DFT results

When a (100)-oriented orthorhombic Ba2Sr3Pd surface (Immm) (8.8 Å thick layer) is calculated with rev-vdW-DF2, the density of states within about 0.2 eV of the Fermi energy is 0.848 states/eV per atom.